First-principles data

Zn2Al2O5 (P63/mmc, no. 194) by PBEsol => density 4.779 g cm⁻³, mean nearest-neighbour (NN) spacing 1.915 Å, lattice constant a 3.086 Å, c-axis length 22.30 Å, mean radius of the first coordination shell around the aluminum site 1.929 Å
TiZr2S3Se3 (P3m1, no. 156) by rev-vdW-DF2 => density 4.600 g cm⁻³, mean nearest-neighbour (NN) spacing 2.563 Å, lattice constant a 3.634 Å, c-axis length 17.78 Å, mean distance between the zirconium site and the 6 closest atoms 2.617 Å